{"compound": "reaction MoOF4(g) + SiH2Cl2(g) → MoO(SiHCl2)F3(g) + HF(g)", "method": "ωB97M-V//ωB97X-D3(BJ) (ωB97X-V for some structures)", "Eckart-barrier tunneling enhancement factor at the highest saddle point at 100 °C": 3.5, "Eckart-barrier tunneling enhancement factor at the highest saddle point at 200 °C": 2, "Eckart-barrier tunneling enhancement factor at the highest saddle point at 300 °C": 1.6, "Eckart-barrier tunneling enhancement factor at the highest saddle point at 400 °C": 1.4}
{"compound": "single Rh interstitial in borosilicate glass containing four B per 15 Si atoms", "system": "in charge state +2, EF = (E_VBM + E_CBM)/2, averaged over the most favourable site per cell", "method": "PBEsol on r2SCAN geometries", "remark": "not checked against measurements; the glass is a bond-switching model", "dissolution energy relative to bulk Rh [eV]": 7.13, "formation energy with μ_Rh set to the energy of an isolated Rh atom [eV]": 0.46}
{"compound": "excess Ni atom in non-crystalline ZrO2", "system": "in charge state +2, EF = (E_VBM + E_CBM)/2, averaged over the most favourable site per cell", "method": "HSE06 on r2SCAN geometries", "remark": "not checked against measurements; a learned potential made the glass", "formation energy with μ_Ni set to the energy of an isolated Ni atom [eV]": -4.61}
{"compound": "amorphous oxide with a metal composition of In:Ga:Zn = 10:1:1", "system": "O atom (bonded to 4 In; 2.50 Å from the defect) at interstitial H (charge -1; as H on metal; nearest metals Zn at 1.8 Å, In at 1.9 Å, In at 2.9 Å, In at 3.3 Å and In at 3.4 Å)", "method": "HSE06 on r2SCAN geometries", "remark": "such values missed their lab check; a learned potential made the glass; the structure isn't a minimum in HSE06; usually not the lowest form at this charge; the sign means little, as η is near 1", "¹⁷O quadrupole coupling constant (C_Q) [MHz]": 2.31}
{"compound": "substitutional Pt on the Si site with added H near the Si4O5N2/Si(001) interface", "system": "3.4 angstroms inside the silicon from interface 1", "method": "HSE06", "remark": "one site in one model; this method missed its lab check", "a_iso (195Pt, atom with the most spin, q = 0) [MHz]": 205.6}
{"compound": "beta-trisilicon tetranitride", "space_group": "No. 176", "system": "O_{i}–Mg_{Si} pair, charge -1, spin 1/2, about Cs symmetry, nucleus: Si with 4 N at 1.71 to 1.79 Å, 2.5 Å from the atom with the most spin, mean of 2 alike", "method": "HSE06", "remark": "the isotropic part lacks core polarization", "²⁹Si A-tensor principal component of least magnitude [MHz]": -0.41, "²⁹Si A-tensor principal component of second-largest magnitude [MHz]": -1.57, "largest-magnitude principal component of A(²⁹Si) [MHz]": -8.18}
{"compound": "pristine InP(110)", "system": "recoil ejection of P from the surface, 6.791 eV P recoil perpendicular to and away from the surface, site 0.01 Å below the outermost atom, 3 P–In surface bonds, cell area 1.47 nm², 0 K, one run", "method": "r2SCAN molecular dynamics", "ΔE_pot(t = 8.34 fs) [eV]": 0.72, "ΔE_pot(t = 17.64 fs) [eV]": 2.28, "ΔE_pot(t = 26.81 fs) [eV]": 3.56, "ΔE_pot(t = 40.29 fs) [eV]": 4.45, "ΔE_pot(t = 56.26 fs) [eV]": 4.88, "ΔE_pot(t = 77.59 fs) [eV]": 5.10}
{"compound": "α-quartz SiO2(10-10) with 7.6 vicinal silanols per nm²", "system": "reaction O-H* + InMe3 → O-InMe2* + CH4 (first ligand exchange), 1.31 nm² cell", "method": "RPBE//r2SCAN+rVV10", "remark": "r2SCAN+rVV10 missed its lab check on barriers", "activation energy from the adsorbed state [eV]": 0.42, "relative energy of the transition state (zero = separated reactants) [eV]": 0.61, "energy barrier of the reverse surface reaction, from adsorbed products [eV]": 1.77, "overall energy barrier including desorption (largest rise from any state to a later one) [eV]": 0.61}
{"compound": "niobium trialuminide", "space_group": "No. 139", "system": "Co diffusion by exchange with a vacancy, substitutional on the Al site, paired with V_Al", "method": "r2SCAN", "remark": "not checked against measurements", "solute–vacancy binding energy (positive = attractive) [eV]": -0.12}
{"compound": "gaseous Ga2(C6H14NO)2(Me)4 in the saturated vapor over solid Ga2(C6H14NO)2(Me)4 (C6H14NO has SMILES CC(C)N([O-])C(C)C)", "system": "molecular solid of P-1 symmetry, primitive cell containing 1 formula unit, packing assumed from the corresponding aluminum compound", "method": "r2SCAN+rVV10//rev-vdW-DF2", "remark": "the same calculation in rev-vdW-DF2 missed its lab check on differences between like compounds; melting and decomposition are ignored", "mol. frac. at temp. where VP is 1 Torr": 0.97}
{"compound": "W adatom on pseudomorphic 2 ML Pt/Ru(0001)", "method": "r2SCAN+rVV10", "remark": "the adatom is metastable, as it's lower once it enters or rearranges the surface; the added element's arrangement is assumed", "minimum adatom–Pt distance in the ground-state adsorption geometry [Å]": 2.32, "elevation above the unadsorbed surface's outermost atom at the energetically lowest site [Å]": 1.75, "Bader charge q in the most favorable site [e]": 1.07, "abs(ms) of the adatom from Hirshfeld partitioning, lowest-energy adsorption site [Bohr magnetons]": 0.00}
{"compound": "reaction Co(iPr-dad)* → Co* + iPr-dad* on Co/Si-terminated CoSi2(110)", "system": "iPr-dad: 1,4-diisopropyl-1,4-diazabutadiene", "method": "rev-vdW-DF2", "remark": "this method puts whole depositions too far uphill", "energy of reaction with all species adsorbed separately [eV]": -0.30}
{"compound": "gaseous AlF(OH)", "system": "name: fluoro(hydroxo)aluminium", "method": "binary-encounter-Bethe (BEB) theory on G0W0 levels//ωB97X-D3(BJ)", "remark": "not checked against measurements", "total cross section for ionization by electron impact at 70 eV [Å²]": 5.85, "total cross section for ionization by electron impact at 100 eV [Å²]": 5.88, "total cross section for ionization by electron impact at 200 eV [Å²]": 4.94, "total cross section for ionization by electron impact at 500 eV [Å²]": 3.05, "total cross section for ionization by electron impact at 1000 eV [Å²]": 1.89}
{"compound": "amorphous In-Ga-Zn oxide (In:Ga:Zn = 1:3:6)", "system": "Zn atom (bonded to 4 O; 3.44 Å from the defect) at interstitial H (charge -1; as H on metal; nearest metals Zn at 1.7 Å, Zn at 1.9 Å, Zn at 2.0 Å, Zn at 3.1 Å and Zn at 3.4 Å)", "method": "HSE06 on r2SCAN geometries", "remark": "such values missed their lab check; a learned potential made the glass; usually not the lowest form at this charge; includes a lasting rearrangement of the glass; the sign means little, as η is near 1", "⁶⁷Zn quadrupolar coupling constant C_Q [MHz]": -20.6}
{"compound": "AlI3* dissociation to AlI2* and I* on the Al/Ir-terminated IrAl(110) surface with 15.6 preadsorbed Ir atoms per nm²", "system": "A = 1.02 nm²", "method": "optB88-vdW//rev-vdW-DF2", "remark": "the same calculation in rev-vdW-DF2 missed its lab check on clean surfaces' barriers; a bond is so stretched that an adsorbate may be little more than its pieces; an adsorbed state may be short-lived; it may split as it lands", "reaction barrier measured from the adsorbed reactant [eV]": 0.35}
{"compound": "AbC AcB-stacked PtSSe on ZrS2, with PtSSe ordered S-Pt-Se from the bottom", "system": "anion positions in capital letters, lowest plane first, strained to remove the lattice mismatch", "method": "HSE06 on r2SCAN+rVV10 geometries", "remark": "not checked against measurements", "energy of the top of the valence band measured from the vacuum level on the upper side, at 0.24 of the distance from Γ to K [eV]": -5.978, "layer-resolved VBM weight (layer 1, numbered bottom to top) [%]": 20, "layer-resolved VBM weight (layer 2, numbered bottom to top) [%]": 80, "E_CBM at M w.r.t. the vacuum above the top surface [eV]": -4.439, "layer 1 contribution to the CBM (layers counted from the bottom) [%]": 99, "layer 2 contribution to the CBM (layers counted from the bottom) [%]": 1}